Calculated properties

According to r2SCAN+rVV10 with HSE06 band edges, the cubic NaCl(110)/orthorhombic BaPdS2(110) heterojunction has a VBO (film relative to the substrate) of -3.32 eV and a CBO (film relative to the substrate) of 2.17 eV.